Computed values

formula, symmetry, case, functional, theoretical band gap [eV]
Ba2YAgO4, P4/mmm, -, HSEsol, 3.15
PdPt3Se8, R-3, +0.8% biaxial strain in the (0001) plane, DFT-HSE06, 0.00